RbNaLiP in R3m / PBEsol / shear modulus (Hill average) 9.69 GPa / Young's modulus (Hill average) 24.46 GPa / elastic constant C11 47.44 GPa / elastic constant C12 10.91 GPa / elastic constant C13 6.00 GPa / elastic constant C33 23.47 GPa